Calculated properties

strontium bismuth cadmium oxide Sr2BiCdO6 in P21/c by r²SCAN => formation energy -1.84 eV/atom
Cu2SbI2 in R3m by HSE06+D3 => calculated smallest valence-to-conduction band separation at the same k-point 1.98 eV, density 6.01 g/cm3, signed distance to the hull of all other phases (positive above) 56 meV/atom
hafnium tantalum nitride HfTaN2 in P4/mmm by r²SCAN => volume per atom 11.1 A^3/atom
Al2Ge2O7 in P2/m, temperature: 300 by Boltzmann equation in the hybrid HSE06 => lowest directional lattice thermal conductivity at 300 K from the Boltzmann transport equation with HSE06 9.35 W m⁻¹ K⁻¹, highest-to-lowest directional ratio of lattice thermal conductivity κ_l at 300 K obtained by solving the BTE with HSE06 3.49, mean frequency-normalised phonon linewidth at 300 K from HSE06 Boltzmann transport 0.86 %, κ_C/(κ_P + κ_C) at 300 K (phonon BTE, HSE06) 4.71 %